Simulation summary

According to rVV10, C₆H₁₄Cl₂N₂O₂Zn [P-1, No. 2] has a longest distance from Zn to its first shell of neighbours of 2.281 Å.
According to DFT-r2SCAN, Cu4ZnHgGe2S2Se6 [Cm] (+1.5% biaxial strain in the (001) plane) has a longest distance from Zn to its first shell of neighbours of 2.519 Å and a strain normal to the (001) plane of -1.214 %.
According to DFT-HSE06, AgZnGaS₃ [Cm, No. 8] (biaxially strained by -2% in the (001) plane) has a longest distance from Zn to its first shell of neighbours of 2.390 Å.
At the DFT-r2SCAN level, RhZn2Ga [P21/m] (+0.5% biaxial strain in the (001) plane) shows a longest distance from Zn to its first shell of neighbours of 2.881 Å and a strain normal to the (001) plane of -0.362 %.
According to DFT-r2SCAN, Cu₃ZnAl₂ [Imma, No. 74] has a longest distance from Zn to its first shell of neighbours of 2.559 Å.
According to DFT-r2SCAN, Zn₃N₂ [Fmmm, No. 69] (uniaxial [001] strain of -2.4%) has a longest distance from Zn to its first shell of neighbours of 2.216 Å and a mean transverse strain of 0.637 %.
At the DFT-HSE06 level, CdZn2STe2 [C222] (+1% biaxial strain in the (001) plane) shows a longest distance from Zn to its first shell of neighbours of 2.686 Å and a strain normal to the (001) plane of -0.846 %.
At the DFT-r2SCAN level, Cu₃AuAg₂Zn₈ [Pm, No. 6] (pressurized to 2.5 GPa) (remark: doubtful: the cell's symmetry or starting geometry may have kept it from a lower structure) shows a longest distance from Zn to its first shell of neighbours of 3.113 Å and a change in volume of -5.367 %.
At the DFT-HSE06 level, HgZn₄S₃Se₂ [Imm2, No. 44] shows a longest distance from Zn to its first shell of neighbours of 2.457 Å.
According to DFT-HSE06, Mg₂HgZnS₄ [Cm, No. 8] (biaxially strained by -1.5% in the (010) plane) has a longest distance from Zn to its first shell of neighbours of 2.380 Å and a strain normal to the (010) plane of 1.397 %.
At the DFT-r2SCAN level, HgZn₃SSe₃ [Cm, No. 8] (biaxially strained by -1.2% in the (001) plane) shows a longest distance from Zn to its first shell of neighbours of 2.476 Å and a strain normal to the (001) plane of 1.318 %.
At the DFT-r2SCAN level, BaCuZn2 [Cmcm] (-0.75% uniaxial strain along [100]) shows a longest distance from Zn to its first shell of neighbours of 2.778 Å and a mean transverse strain of 0.236 %.
At the DFT-HSE06 level, PbZn3SSe3 [Pmm2] (+1.5% uniaxial strain along [010]) shows a longest distance from Zn to its first shell of neighbours of 2.712 Å.
At the DFT-r2SCAN level, BaCa₂Zn₁₁ [Immm, No. 71] shows a longest distance from Zn to its first shell of neighbours of 3.138 Å.
At the DFT-r2SCAN level, ZnSnBi₂ [Pmmn, No. 59] (uniaxial [001] strain of -2%) shows a longest distance from Zn to its first shell of neighbours of 3.462 Å and a mean transverse strain of 0.797 %.
According to DFT-PBEsol, MnFeZn₄ [Immm, No. 71] has a longest distance from Zn to its first shell of neighbours of 2.733 Å.
At the DFT-r2SCAN level, MgZn₄Se₄Te [Imm2, No. 44] (biaxially strained by -2.4% in the (001) plane) shows a longest distance from Zn to its first shell of neighbours of 2.592 Å and a strain normal to the (001) plane of 2.767 %.
According to DFT-HSE06, Cd₂Zn₂Se₃Te [C2, No. 5] (biaxially strained by +0.5% in the (001) plane) has a longest distance from Zn to its first shell of neighbours of 2.643 Å and a strain normal to the (001) plane of -0.524 %.
According to DFT-r2SCAN, Zn7Cu [Fmmm] (-3% biaxial strain in the (010) plane) has a longest distance from Zn to its first shell of neighbours of 2.767 Å and a strain normal to the (010) plane of 3.076 %.
According to DFT-r2SCAN, LaZnSi₂ [P2₁/m, No. 11] (uniaxial [100] strain of -0.75%) has a longest distance from Zn to its first shell of neighbours of 2.524 Å and a mean transverse strain of 0.224 %.
At the DFT-r2SCAN level, Sc₂Au₂Zn₃ [C2/m, No. 12] (biaxially strained by -1.2% in the (100) plane) shows a longest distance from Zn to its first shell of neighbours of 2.683 Å and a strain normal to the (100) plane of 1.523 %.
According to DFT-PBEsol, CaZnO2 [Pmmn] has a longest distance from Zn to its first shell of neighbours of 2.331 Å.